Simulation summary

r2SCAN with a full core hole gives an O atom (neighbours Ga at 1.85 Å (which has 4 O), Zn at 1.96 Å (4 O), Zn at 2.06 Å (4 O), In at 2.27 Å (6 O); 2.86 Å from the defect) at an O vacancy (charge +2; the missing O was bonded to 1 In, 1 Ga and 2 Zn; nearest metals Zn at 2.4 Å, In at 2.4 Å, Zn at 2.6 Å, Ga at 2.8 Å and Ga at 3.6 Å) in amorphous In-Ga-Zn oxide (In:Ga:Zn = 1:1:2) (remark: such values missed their lab check; a learned potential made the glass; includes a lasting rearrangement of the glass) an O K-edge XAS onset shift vs. the same atom in the defect-free structure of -0.11 eV and a ΔE_centroid (O K-edge XAS, relative to the same atom without the defect) of 0.32 eV.